Computed values

| Formula | System | Method | Remark | Activation barrier [eV] | Reverse barrier (from the adsorbed products) [eV] |
|---|---|---|---|---|---|
| non-crystalline SiO2 with 4.1 surface OH per nm² | reaction O-H* + O-GeI3* → (O)2GeI2* + HI (later ligand exchange; following O-H* + GeI4 → O-GeI3* + HI; the grafted Ge is bonded to one O of the surface), cell cross-section 1.45 nm² parallel to the surface | r2SCAN+rVV10 | this method missed its lab check on barriers; one patch of a glass that a learned potential made | 1.44 | 0.70 |